DFT results

Q: What does r²SCAN give for tetragonal CuF₈Fr₂ (I4/mmm)?
A: The abs(m_spin) on Cu (SOC) is 0.52 μ_B.

Task: estimate the r2SCAN+SOC result for tetragonal AsOPdV (P4/nmm).
Answer: magnetocrystalline anisotropy energy per unit volume 0.0080 MJ/m³ and E_MCA 0.0030 meV per magnetic atom

Q: What does r2SCAN+SOC give for tetragonal Mn₄RhV₅ (P4/mmm)?
A: The rhodium orbital moment m_orb for S ∥ c is 0.028 μ_B.

Q: What does r2SCAN with HSE06 band edges give for a Bi interstitial (Biᵢ) in orthorhombic Bi₂O₇Sr₂ (Imma) (chemical potentials set by the host's decomposition products)?
A: The defect formation energy with E_F halfway between the VBM and CBM is 0.99 eV.